First-principles data

formula  symmetry  functional  theoretical energy band gap [eV]
LiBiCu2O4  P4/nmm  r2SCAN+U  1.46
KZnAsSe3  P21/m  HSE06  1.78